DFT results

At the r²SCAN level, hexagonal Sr₃MnN₃ (P6₃/m) (-0.5% (0001) biaxial strain) (remark: doubtful) shows a spin polarisation near the Fermi level of 64.40 %.

At the GGA-PBEsol level, Eu3SnZnTe5 (R3m) (at 1 GPa) shows a spin polarisation near the Fermi level of 92.77 % and a largest spin moment on one atom of 6.841 μB.